rhombohedral La2FeHgO6 (R-3), R-3 configuration, 57% heteroatomic pairs
functional: r2SCAN meta-GGA
remark: doubtful: the cells may be in different spin or electronic states, so their differences needn't come from the stated change
DOS within ~0.4 eV of E_F: 0.362 states/eV per atom
spin polarisation near the Fermi level: -43.09 %
highest spin magnetic moment among all atomic sites: 2.322 μ_B